DFT results

a free-standing (100) film of 6 cation layers cut from polar orthorhombic (Pca21) ZrO2, polar axis c, 1×2 cell, bare, doped with 1 Be for Zr and 1 O vacancy per 51 Å² cell, dopants in the second cation layer by r2SCAN on r2SCAN+rVV10 geometries (remark: not checked against measurements) => E_sol per Be (wurtzite BeO → monoclinic ZrO₂) 1.527 eV per Be, E_vac offset change vs. undoped film (dopant-side face − far face) 0.25 eV